{"formula": "surface reaction SiF4(ad) → SiF3(ad) + F(ad) on the Si termination of tetragonal WSi2(112) in the presence of preadsorbed Si (14.5 atoms per nm²)", "case": "A = 1.24 nm²", "xc": "RPBE//rev-vdW-DF2", "remark": "the surface itself rearranges; an adsorbed state may be short-lived; the barrier may be far too high, as the path may not begin at the reactant's lowest pose; the search may have missed a lower arrangement of the layer; DFT didn't follow the whole path", "reverse barrier referenced to the products adsorbed separately [eV]": 1.86}
{"formula": "amorphous Ga2O3", "case": "O atom (bonded to 3 Ga; 4.00 Å from the defect) (the higher in coupling of 2 such) at interstitial H (charge -1; as a hydroxyl; nearest metals Ga at 2.4 Å, Ga at 2.6 Å, Ga at 3.0 Å, Ga at 3.4 Å and Ga at 3.4 Å)", "xc": "LAK on r2SCAN geometries", "remark": "such values missed their lab check; a learned potential made the glass; metals trap two of the electrons; includes a lasting rearrangement of the glass", "¹⁷O quadrupole coupling C_Q (eQV_zz/h) [MHz]": 5.81}
{"formula": "a-InGaZnO4 at a low density of 4.75 g/cm³", "case": "O atom (neighbours Zn at 1.94 Å (which has 4 O), Zn at 2.13 Å (4 O), In at 2.17 Å (4 O), In at 2.17 Å (5 O); 5.19 Å from the defect) at an O vacancy (charge +1; the missing O was bonded to 1 In, 1 Ga and 2 Zn; nearest metals Ga at 2.0 Å, In at 2.1 Å, Zn at 2.7 Å, Zn at 2.8 Å and In at 3.3 Å)", "xc": "r²SCAN", "remark": "a learned potential made the glass; this form is never the stable one in HSE06", "s contribution to the local spin moment in the PAW sphere [electrons]": 0.008, "on-site p spin magnetisation within the PAW radius [electrons]": 0.052}
{"formula": "gas-phase reaction ZnCl2(NCMe) → ZnCl2 + MeCN", "case": "NCMe: acetonitrile", "xc": "PBE0-D3(BJ)", "remark": "not checked against measurements", "entropy change of the reaction at 298 K and 1 bar [J/(mol K)]": 103}
{"formula": "Ta", "sg": "Im-3m", "case": "Ni on Ta's site at the 1/2⟨111⟩ 71° mixed dislocation, Burgers vector 1/2⟨111⟩, line along ⟨111⟩, glide plane (110), one defect per 8.5 Å of line", "xc": "PBEsol", "remark": "the same calculation in r2SCAN missed its lab check", "dislocation binding energy Eb (Eb > 0 means attraction) [eV]": 0.95}
{"formula": "gaseous IrI2", "case": "name: iridium diiodide", "xc": "binary-encounter-Bethe (BEB) theory on G0W0 levels//ωB97X-D3(BJ)", "remark": "not checked against measurements", "total ionization cross section at an incident electron energy of 10 eV [Å²]": 0.184, "total ionization cross section at an incident electron energy of 12 eV [Å²]": 1.92, "total ionization cross section at an incident electron energy of 15 eV [Å²]": 5.23, "total ionization cross section at an incident electron energy of 20 eV [Å²]": 9.53, "total ionization cross section at an incident electron energy of 30 eV [Å²]": 14.4, "total ionization cross section at an incident electron energy of 50 eV [Å²]": 17.2}
{"formula": "gaseous ReI", "case": "name: rhenium monoiodide", "xc": "G0W0@ωB97X-D3(BJ)//ωB97X-D3(BJ)", "remark": "not checked against measurements; a ground state's spin is unsure", "binding energy of occupied level 7, counted from the highest, with levels of like energy grouped [eV]": 11.5, "binding energy of occupied level 8, counted from the highest, with levels of like energy grouped [eV]": 12.2, "binding energy of occupied level 9, counted from the highest, with levels of like energy grouped [eV]": 20.1, "binding energy of occupied level 10, counted from the highest, with levels of like energy grouped [eV]": 20.6}
{"formula": "monoclinic ZrO2", "sg": "P21/c", "case": "(Cl_O–C_O) defect complex, charge 0, spin 1/2, on the O site with 4 Zr at a mean 2.21 Å and the O site with 3 Zr at a mean 2.09 Å, about C1 symmetry, nucleus: Zr with 6 O at 2.07 to 2.36 Å and 1 C at 2.21 Å, 2.21 Å from the atom with the most spin", "xc": "HSE06", "remark": "this charge is never the stable one; the isotropic part is numerically unsure by about 3 MHz; the isotropic part lacks core polarization", "zirconium-91 principal hyperfine coupling (smallest in magnitude) [MHz]": -92.9, "zirconium-91 principal hyperfine coupling (intermediate in magnitude) [MHz]": -93.0, "largest-magnitude principal value of the ⁹¹Zr hyperfine tensor [MHz]": -146}
{"formula": "NbN", "sg": "P-6m2", "case": "Pd migration by the vacancy mechanism, on N's site, paired with a vacancy of N", "xc": "optB86b-vdW on r2SCAN geometries", "remark": "not checked against measurements; the host rearranges differently round the pair and the lone vacancy", "vacancy–solute binding energy, positive for attraction [eV]": 0.67}
{"formula": "TS1 for Ti–O cleavage by HF in the TiO2 cluster model TiF3-OTi(OH)3 in aqueous solution", "case": "3 further explicit waters, etchant at 1 mol/L, a path on which the metal first binds the new group; at this point: Ti-F forms and H transfer", "xc": "ωB97M-V/SMD//B3LYP-D4", "WBI(Ti–O_leaving)": 1.06, "charge of the central Ti in Knizia's intrinsic atomic orbital scheme [e]": 1.62, "intrinsic atomic orbital (IAO) charge of the departing oxygen [e]": -0.70, "Ti-F WBO (bond being formed)": 0.05}
{"formula": "4-layer stack of MoSi2N4 in AbBcBbA BcCaCcB CaAbAaC BcCaCcB stacking", "case": "stacking sequence read from the bottom up, capital letters denote anions", "xc": "HSE06-D3(BJ) on r2SCAN+rVV10 geometries", "remark": "not checked against measurements", "ΔV (top vacuum − bottom vacuum) [mV]": 128.3, "OOP 2D polarization (positive when pointing up) [pC/m]": 1.136}
{"formula": "BN", "sg": "F-43m", "case": "Mn on B's site, net spin 1 μB at charge +1 and 2 μB at charge 0, in a metastable form at charge 0", "xc": "HSE06", "remark": "a lower electronic state was found; such values missed their lab check", "ΔE_rel at q = +1, initial geometry q = 0 [eV]": 0.68, "HR factor, q = +1, starting at the q = 0 geometry": 11, "effective phonon energy ħΩ in charge state +1, along the +1/0 configuration coordinate [meV]": 53, "ΔE_rel at q = 0, initial geometry q = +1 [eV]": 0.63, "HR factor, q = 0, starting at the q = +1 geometry": 10, "effective phonon energy ħΩ in charge state 0, along the +1/0 configuration coordinate [meV]": 52}
{"formula": "H2O adsorbed on Mo(110) precovered with 3.6 PF3 per nm²", "case": "1.12 nm² cell", "xc": "rev-vdW-DF2", "remark": "this method missed its lab check on clean surfaces", "Ead (negative = bound) [eV]": -1.05, "ΔΔE_ads vs. clean surface (positive = weaker binding) [eV]": -0.37}
{"formula": "reconstructed m-HfO2(001) (initially bare) with 0.9 O→S substitutions per nm²", "case": "recoil ejection of S from the surface, 1.06 nm² slab at 0 K, outermost S launched along the outward normal, 3 bonds to substrate Hf", "xc": "RPBE on r2SCAN geometries", "remark": "not checked against measurements", "ΔE for removal of neutral S to infinity (all atoms frozen) [eV]": 7.08}
{"formula": "forward reaction of the aqueous equilibrium SiF3(N(CH3)(SiH3)) + HF ⇌ SiH3(NHCH3) + SiF4", "case": "undissociated species, c = 1 mol/L, pure H2O as implicit solvent only", "xc": "ωB97M-V/C-PCM//B3LYP-D4", "remark": "checked against only a few measurements", "reaction free energy at 25 °C [kJ mol⁻¹]": -47.5}
{"formula": "beta-Si3N4", "sg": "P63/m", "case": "Ta on Si's site", "xc": "HSE06", "remark": "a charge may not be stable; the carriers may be the host's own; this method missed its lab check", "lowest stable charge state q [e]": -4}
{"formula": "normal spinel Al2MgO4", "case": "point defect Au_i, under the most favourable growth conditions for the dopant, Δμ_Au = 0 eV relative to the elemental phase", "xc": "r2SCAN with HSE06 band edges", "remark": "a lower state may be missing; not checked against measurements", "defect formation energy at the valence band maximum (q = +2) [eV]": 2.26, "defect formation energy at the valence band maximum (q = +1) [eV]": 4.03, "defect formation energy at the valence band maximum (q = 0) [eV]": 9.94, "defect formation energy at the valence band maximum (q = -1) [eV]": 14.97, "formation energy with the Fermi level at midgap [eV]": 7.62}
{"formula": "amorphous indium gallium zinc oxide with an atomic ratio of In:Ga:Zn = 3:1:2", "case": "O atom (bonded to 1 In, 1 Ga and 1 Zn; 2.58 Å from the defect) at an O vacancy holding one H (charge -1; as H on metal; the missing O was bonded to 1 In and 3 Zn; nearest metals Zn at 1.7 Å, Zn at 1.9 Å, In at 2.0 Å, Zn at 2.1 Å and Zn at 3.3 Å)", "xc": "r²SCAN", "remark": "such values missed their lab check; a learned potential made the glass; it may ionize in a larger cell; metals trap two of the electrons, and in HSE06 such forms are almost never as stable as charge +1", "¹⁷O quadrupole coupling C_Q (eQV_zz/h) [MHz]": 4.12, "asymmetry parameter η of the electric field gradient tensor": 0.48}
{"formula": "gaseous AlH2(NHtBu)", "case": "name: (tert-butylamido)dihydridoaluminium", "xc": "binary-encounter-Bethe (BEB) theory on G0W0 levels//ωB97X-D3(BJ)", "remark": "not checked against measurements", "total ionization cross section at an incident electron energy of 10 eV [Å²]": 0.118, "total ionization cross section at an incident electron energy of 12 eV [Å²]": 0.601, "total ionization cross section at an incident electron energy of 15 eV [Å²]": 2.57, "total ionization cross section at an incident electron energy of 20 eV [Å²]": 6.90, "total ionization cross section at an incident electron energy of 30 eV [Å²]": 12.8, "total ionization cross section at an incident electron energy of 50 eV [Å²]": 17.4}
{"formula": "Ag at the Mo(110)/β-Si3N4(0001) coincidence interface", "case": "most stable site, solute coverage 1 atom per 1.05 nm², 15:2 coincidence cell, 19.5° rotation, Si3N4 strained 3.6% and 1.5%", "xc": "r²SCAN", "remark": "an idealized interface, with no sites tried inside the Si3N4", "distance between the silver solute and its closest nitrogen neighbor [Å]": 2.74, "distance between the silver solute and its closest molybdenum neighbor [Å]": 2.76, "distance between the silver solute and its closest silicon neighbor [Å]": 3.01, "net atomic charge of the Ag solute (Bader) [e]": -0.25, "volume of the Voronoi polyhedron around the Ag solute [Å3]": 18.3}
{"formula": "Co(acac)3* → Co(CH3C(O)CHC(CH2)O)(acac)2* + H* on Co(0001)", "case": "acac: acetylacetonate", "xc": "harmonic transition-state theory on RPBE//rev-vdW-DF2", "remark": "close to its periodic image, so may depend on the cell's size; the barrier may be far too high, as the path may not begin at the reactant's lowest pose; it probably has a faster way to split; the reactant is unbound in this method, so this means little", "log₁₀ of the forward rate constant kf (s⁻¹) at 200 °C": 4.5, "log₁₀ of the forward rate constant kf (s⁻¹) at 300 °C": 5.9, "log₁₀ of the forward rate constant kf (s⁻¹) at 400 °C": 6.9}
{"formula": "reaction Al(C2H5)2(acac)* → Al(C2H5)(acac)* + C2H5* on Al-terminated Ni2Al3(10-11)", "case": "acac: acetylacetonate", "xc": "RPBE//rev-vdW-DF2", "forward activation barrier from the adsorbed reactant [eV]": 0.42, "transition-state energy referenced to the vapour-phase reactant [eV]": -0.39}
{"formula": "aqueous SiF3-NHSiF3", "case": "before any attack on the bond shown by the dash", "xc": "ωB97M-V/SMD//B3LYP-D4", "WBI(Si–N_leaving)": 0.79, "charge of the central Si in Knizia's intrinsic atomic orbital scheme [e]": 2.12, "intrinsic atomic orbital (IAO) charge of the departing nitrogen [e]": -1.25, "energy of the highest occupied molecular orbital [eV]": -11.857, "E(LUMO) (may correspond to a diffuse state) [eV]": 0.512}
{"formula": "m-ZrO2 (-111) slab in vacuum (P21/c, 6 cation layers)", "case": "clean surfaces, 1 Ca substituting for Zr and 1 O vacancy per 44 Å² cell, dopants in the subsurface (second) cation layer", "xc": "one-shot HSE06 on r2SCAN+rVV10 orbitals and geometries", "remark": "the same calculation in r2SCAN+rVV10 missed its lab check; includes a move of the O vacancy to the surface", "segregation energy per Ca atom from the film center, negative if favored [eV per Ca]": -0.947}